Calculated properties

1. α-cristobalite SiO2(101) with 4.9 single silanols per nm², band of the Mo-N stretch of N bonded to two C and Mo (3 modes per cell) at the reacting site before the step O-Mo(NMe2)3* → O-MoH(NMe2)2* + MeN=CH2 (earlier: Mo(NMe2)4 binds at O-H and loses NMe2 as HNMe2), 1.6 nm² cell: rev-vdW-DF2 (remark: not checked against measurements; less sure, as it couples to atoms that were held) absolute IR intensity A per cell (E-field perpendicular to the surface) 12 km/mol
2. β-Si3N4(0001) surface terminated with 6.0 NH2 and 6.0 NH per nm², band of the wag of NH2 bonded to Hf and Si (mixed with the skeletal bend at Si bonded to four N; the lower in wavenumber of 2 such; one mode per cell) at the reacting site before the step N-H* + N-Hf(NH2)3* → (N)2Hf(NH2)2* + NH3 (earlier: HfCl4 binds at N-H and loses Cl as HCl, then NH3 replaces the grafted group's Cl with NH2, releasing HCl (three times)), 1.5 nm² per periodic cell: DFT (PBEsol) (remark: not checked against measurements; less sure, as it couples to atoms that were held; rough, from few k-points) per-cell infrared absorption intensity summed over x and y in the surface plane 37 km/mol
3. 2×1-reconstructed (100) face of silicon with one hydrogen atom chemisorbed on every dimer atom, band of the skeletal bend at N bonded to two C and Mo (mixed with the skeletal bend at Mo bonded to three N and Si; Mo-N stretch of N bonded to two C and Mo; one mode per cell) at the reacting site after the step Si-H* + Mo(NtBu)2(NMe2)2 → Si-Mo(NtBu)2(NMe2)* + HNMe2, 1.2 nm² per periodic cell: DFT (PBEsol) (remark: not checked against measurements; the product may have lower forms; less sure, as it couples to atoms that were held) absolute IR intensity A per cell (E-field perpendicular to the surface) 0.0 km/mol
4. O/Ru(0001) at θ = 1/4 ML, hcp hollow sites, (2×2), band of the antisymmetric C-H stretch of CH3 bonded to Ru (2 modes per cell) at the reacting site after the step Pt(MeCp)Me3 → Pt(MeCp)Me2* + Me*, 1.0 nm² per periodic cell: rev-vdW-DF2 (remark: not checked against measurements; the product may have lower forms) absolute IR intensity A per cell (E-field perpendicular to the surface) 0.0 km/mol